Calculated properties

1. Hf2TaNbC4 (R-3m), neutral Ta-on-Nb antisite, 32-atom cell: BEEF-vdW DOS within ~0.4 eV of E_F 0.292 states/eV per atom
2. (10-10)-oriented hexagonal niobium chromium silicide NbCrSi surface (P-62m), 22.8-Å-thick slab: PBEsol theoretical electronic band gap 0.00 eV
3. RaAl2Te4 (I422): PBEsol0 theoretical maximum bandgap in the neighbourhood of the Fermi energy 2.951 eV, theoretical energy gap between occupied and unoccupied states 2.951 eV
4. triclinic AgC2N2H4S (P-1), Zn_Ag, 1 in every 6 substituted: r2SCAN net spin magnetisation per cell 1 Bohr magnetons, maximum site-projected spin moment 0.066 Bohr magnetons
5. B2 ruthenium monosilicide, Rh_Si, 1 in every 16 substituted: HSE06 DOS within ~0.4 eV of E_F 0.145 states/eV per atom
6. tetragonal dicobalt boride (I4/mmm): HISS magnetic moment 1.38 μB per atom [experiment: Co2B (I4/mcm): saturation moment per atom 0.507 μB (printed per 3d atom)]
7. tetragonal ordered Ba0.5Ca0.5IrN (P-4m2): TM DOS within ~0.4 eV of E_F 0.350 states/eV per atom
8. tetragonal Fe3Al4 intermetallic (I4/mmm), Cr_Fe (9-fold site), 1 in every 15 substituted: PBEsol (remark: doubtful) lattice constant a 2.964 Å, unit-cell parameter c 19.78 Å, average distance from the dopant site to its 9 nearest neighbors 2.491 Å, volume change per atom 0.149 %
9. tetragonal Co3Ga2Al intermetallic (P4/mmm): HSE06 DOS within ~0.2 eV of E_F 0.254 states/eV per atom
10. rhombohedral Pt2Cu4Al9 intermetallic (R3), neutral V_Al (site 5 of 5), cell size N_atoms = 30: r2SCAN average displacement of first-nearest-neighbor atoms away from the defect site -0.045 Å, maximum atomic displacement in the host lattice 0.186 Å
11. orthorhombic SrCu intermetallic (Pnma), neutral B_i, in the copper-rich limit, using a cell of 32 atoms: r2SCAN E_form 1.18 eV
12. (10-10)-oriented rhombohedral vanadium chromium germanide V3Cr3Ge2 surface (R32), 7.5-Å-thick slab: PBEsol DOS within ~0.2 eV of E_F 0.970 states/eV per atom